First-principles data

Sn₂S₃Se in No. 5, Te_{S} center (site 2 of 2), 1 in 18; GGA-PBEsol; substitution energy: 0.51 eV
Ta₂Pt₉Ni in No. 123, neutral Va_{Pt} center (site 3 of 4), 24-atom cell; r2SCAN meta-GGA; density of states within about 0.4 eV of the Fermi level: 0.493 states/eV per atom; spin polarisation near the Fermi level: -27.64 %; net spin moment of the cell: 2.964 μB; largest spin moment on one atom: 1.141 μB
FeNi₆Ga in No. 123, neutral Va_{Ni} center (next to 4 Ga and 8 Ni), 32-atom cell, from the pure elements; GGA-PBEsol; formation energy: 1.27 eV
CaGa₄(100) surface in No. 139, 13.0 Å film; DFT-LDA (remark: doubtful: it includes the strain energy of another functional's geometry); surface energy: 0.84 J/m²
PtAuBi₂(112̄0) surface in No. 166, 8.0 Å film; r2SCAN meta-GGA; density of states within about 0.2 eV of the Fermi level: 0.502 states/eV per atom
dicopper oxide(100) surface in No. 96, 3.7 Å film; MGGAC (remark: doubtful: a label or description may not fit the structure that was computed); ionization potential: 5.42 eV [measured: Cu2O (Pn-3m): ionisation energy 5.4 eV]
Pb2CdSn2S5 in R-3m, (11-20) surface, 4.1 Å film; DFT-LDA; ionization potential: 5.00 eV
ZrVNi in No. 38, neutral Va_{Zr} center (next to 5 Ni, 7 V and 4 Zr), 36-atom cell; MS1; density of states within about 0.4 eV of the Fermi level: 1.135 states/eV per atom
Ba₂Ta₂O₇(110) surface in No. 12, 18.6 Å film; HSE06 hybrid DFT; surface energy: 0.42 J/m²
Nb2Mn3Al in P63/mmc; PBEsol+DMFT; largest lasting moment of a d shell in the paramagnet: 0.894 μB; largest instantaneous moment of a d shell: 2.172 μB; mass enhancement of the quasiparticles: 1.876
Ca₃Au₄Zn₂In₂ in No. 164, neutral In_{Au} center (3-fold site), 33-atom cell; HSE06 hybrid DFT; density of states within about 0.4 eV of the Fermi level: 0.397 states/eV per atom
CsKSiH₆ in No. 216; DFT-LDA (remark: doubtful: it includes the strain energy of another functional's geometry); formation energy: -0.30 eV per atom
HfPdIn in No. 157, Hg_{In} center, 1 in 9; r2SCAN+SOC; density of states within about 0.4 eV of the Fermi level: 0.436 states/eV per atom
Ti₂TaMo₂ in No. 166; HSE06 hybrid DFT; computed band gap: 0.00 eV
Ca₄Cu₈SiGeAs₆ in No. 121; HSE06 hybrid DFT; computed band gap: 0.00 eV
Ag₃Te₂ in No. 3, Au_{Ag} center (10-fold site), 1 in 18; HSE06 hybrid DFT; substitution energy: 0.16 eV